{"compound": "O7 Ti3 Zn1", "space_group": "R3", "method": "r2SCANh", "remark": "without LO-TO splitting", "highest-frequency Γ mode without LO–TO splitting [cm⁻¹]": 759}